Computed values

Q: What does PET-OMat-S (machine-learned potential) give for Cd₂MgS₃ [P3m1] ((0001) plane strained biaxially by +3.6%, remaining dimensions unchanged)?
A: The ΔE vs. the undeformed cell is 23.38 meV atom⁻¹ and the average in-plane stress (tensile positive) is 3.843 GPa.

Q: What does PET-OMat-S (machine-learned potential) give for Mn2PdZn [P4/mmm] (-1.2% biaxial strain in the (001) plane) (remark: not the ground state)?
A: The ΔE vs. the undeformed cell is 1.238 meV atom⁻¹ and the average in-plane stress (tensile positive) is -1.090 GPa.

Task: estimate the DFT-PBEsol result for wurtzite aluminum antimonide ((101̄0) biaxial strain, ε = -0.75%).
Answer: ΔE vs. the undeformed cell 1.162 meV atom⁻¹ and average in-plane stress (tensile positive) -0.822 GPa

Q: What does MACE-MPA-0 (machine-learned potential) give for SnSiGe2 [R-3m] (+2.25% biaxial strain in the (0001) plane)?
A: The ΔE vs. the undeformed cell is 8.163 meV atom⁻¹ and the average in-plane stress (tensile positive) is 2.242 GPa.

Q: What does PET-OMAD-S+D3(BJ) (machine-learned potential) give for InGaAl₂Sb₄ [P4̄m2] (ε_[110] = -2%, uniaxial)?
A: The ΔE vs. the undeformed cell is 1.551 meV atom⁻¹ and the σ_uniaxial (tensile > 0) is -0.830 GPa.

Task: estimate the PET-OMat-S (machine-learned potential) result for a two-dimensional crystal of vanadium(III) oxybromide (biaxially strained in plane by +1%).
Answer: ΔE vs. the undeformed cell 1.827 meV atom⁻¹ and mean in-plane 2D stress (positive = tensile) 1.283 N/m

Q: What does PET-OMAD-S (machine-learned potential) give for KVSO₆ [P2₁2₁2₁] (shear strain of +5.4% between the [100] and [010] directions)?
A: The ΔE vs. the undeformed cell is 1.634 meV atom⁻¹ and the shear component of the stress tensor is 0.659 GPa.

Task: estimate the MACE-MPA-0 (machine-learned potential) result for Ni₂CuSn [P3m1] ((0001) biaxial strain, ε = -1.5%).
Answer: ΔE vs. the undeformed cell 5.724 meV atom⁻¹ and average in-plane stress (tensile positive) -4.626 GPa

Task: estimate the DFT-PBEsol result for yttrium niobate [P2/c] ((010) biaxial strain, ε = +1%).
Answer: ΔE vs. the undeformed cell 2.269 meV atom⁻¹ and average in-plane stress (tensile positive) 3.212 GPa

Task: estimate the Stillinger-Weber (force field) result for a two-dimensional crystal of Mo₂SSe₃ (biaxially strained in plane by -0.8%).
Answer: ΔE vs. the undeformed cell 1.639 meV atom⁻¹ and mean in-plane 2D stress (positive = tensile) -1.088 N/m

Task: estimate the PBE+D3(BJ) result for calcium fluoride [Fm3̄m] ((001) biaxial strain, ε = -1%).
Answer: ΔE vs. the undeformed cell 1.643 meV atom⁻¹ and average in-plane stress (tensile positive) -1.872 GPa

Q: What does DFT-PBE give for Cs₂Rb₂Cl₃Br [P4mm] ((100) plane strained biaxially by +1.6%, remaining dimensions unchanged)?
A: The ΔE vs. the undeformed cell is 1.825 meV atom⁻¹ and the average in-plane stress (tensile positive) is 0.485 GPa.

Task: estimate the CHGNet 0.3.0 (machine-learned potential) result for BaSrTi2O6 [P4mm] (+3% biaxial strain in the (001) plane, other dimensions held).
Answer: ΔE vs. the undeformed cell 24.65 meV atom⁻¹ and average in-plane stress (tensile positive) 9.492 GPa

Task: estimate the revPBE result for hexagonal diamond silicon ((0001) plane strained biaxially by -2.25%, remaining dimensions unchanged).
Answer: ΔE vs. the undeformed cell 15.61 meV atom⁻¹ and average in-plane stress (tensile positive) -5.572 GPa

Q: What does DFT (LDA) give for La₂PbSnO₆ [R3̄] ((0001) biaxial strain, ε = -1%)?
A: The ΔE vs. the undeformed cell is 2.926 meV atom⁻¹ and the average in-plane stress (tensile positive) is -3.070 GPa.

Task: estimate the PET-OMAD-S (machine-learned potential) result for PbGe [P6₃mc] ((112̄0) biaxial strain, ε = +0.75%).
Answer: ΔE vs. the undeformed cell 0.615 meV atom⁻¹ and average in-plane stress (tensile positive) 0.429 GPa

Q: What does PET-OMat-S (machine-learned potential) give for 15R-ZnS [R3m] (+3.38% shear strain between [1-100] and [0001])?
A: The ΔE vs. the undeformed cell is 2.199 meV atom⁻¹ and the shear component of the stress tensor is 1.016 GPa.

Task: estimate the DFT-PBE result for a two-dimensional crystal of LiSbSe₂ (biaxially strained in plane by +2%).
Answer: ΔE vs. the undeformed cell 6.527 meV atom⁻¹ and mean in-plane 2D stress (positive = tensile) 2.469 N/m

Task: estimate the MACE-MPA-0 (machine-learned potential) result for WMoB4 [P-3m1] (+2.4% biaxial strain in the (0001) plane).
Answer: ΔE vs. the undeformed cell 20.47 meV atom⁻¹ and average in-plane stress (tensile positive) 14.24 GPa

Task: estimate the Stillinger-Weber (force field) result for a two-dimensional crystal of WMoTe₄ (biaxially strained in plane by -0.8%).
Answer: ΔE vs. the undeformed cell 1.586 meV atom⁻¹ and mean in-plane 2D stress (positive = tensile) -0.872 N/m

Task: estimate the DFT-PBE result for MgZn₅O₆ [P4̄m2] (ε = +1.5% along [100], all other strain components zero).
Answer: ΔE vs. the undeformed cell 1.648 meV atom⁻¹ and σ_uniaxial (tensile > 0) 3.076 GPa

Q: What does DFT-PBE give for Ti2Ta2NbCo5 [P4/mmm] (-3% biaxial strain in the (110) plane) (remark: doubtful)?
A: The ΔE vs. the undeformed cell is 15.92 meV atom⁻¹.

Q: What does DFT-PBEsol give for TaNbAsP [Pmm2] (ε_[010] = -0.8%, uniaxial)?
A: The ΔE vs. the undeformed cell is 0.731 meV atom⁻¹ and the σ_uniaxial (tensile > 0) is -1.706 GPa.

Task: estimate the PET-OMAD-S (machine-learned potential) result for PdPtGeSi [Pm] ((001) biaxial strain, ε = -1%).
Answer: ΔE vs. the undeformed cell 2.065 meV atom⁻¹ and average in-plane stress (tensile positive) -2.152 GPa

Q: What does Stillinger-Weber (force field) give for Zn₂SSe [R3m] (ε = +2.25% along [11̄00], all other strain components zero)?
A: The ΔE vs. the undeformed cell is 4.079 meV atom⁻¹ and the σ_uniaxial (tensile > 0) is 2.669 GPa.

Task: estimate the DFT-PBEsol result for Ca₂Cd₆SiGe [P4mm] (ε_[001] = -2.4%, uniaxial) (remark: doubtful).
Answer: ΔE vs. the undeformed cell 2.841 meV atom⁻¹

Task: estimate the EAM (force field) result for Ta₄MoWCo₂ [P4/mmm] ((110) plane strained biaxially by +2.25%, remaining dimensions unchanged).
Answer: ΔE vs. the undeformed cell 17.30 meV atom⁻¹ and average in-plane stress (tensile positive) 7.557 GPa

Task: estimate the DFT-PBEsol result for KInClBr [P4mm] (+1% biaxial strain in the (100) plane).
Answer: ΔE vs. the undeformed cell 0.523 meV atom⁻¹ and average in-plane stress (tensile positive) 0.488 GPa

Q: What does CHGNet 0.3.0 (machine-learned potential) give for NaAg₃Li₄S₄ [P4̄3m] ((001) plane strained biaxially by +2%, remaining dimensions unchanged)?
A: The ΔE vs. the undeformed cell is 3.998 meV atom⁻¹ and the average in-plane stress (tensile positive) is 1.513 GPa.

Task: estimate the rev-vdW-DF2 result for beta-tin monoselenide (ε = -3% along [100], all other strain components zero).
Answer: ΔE vs. the undeformed cell 6.719 meV atom⁻¹ and σ_uniaxial (tensile > 0) -2.698 GPa

Task: estimate the rev-vdW-DF2 result for Sn₆S₅Se [Amm2] ((001) biaxial strain, ε = -2%).
Answer: ΔE vs. the undeformed cell 7.773 meV atom⁻¹ and average in-plane stress (tensile positive) -2.535 GPa

Q: What does PET-OMat-S (machine-learned potential) give for W₂MoO₉ [Cmmm] ((001) biaxial strain, ε = +3.6%)?
A: The ΔE vs. the undeformed cell is 49.74 meV atom⁻¹ and the average in-plane stress (tensile positive) is 13.30 GPa.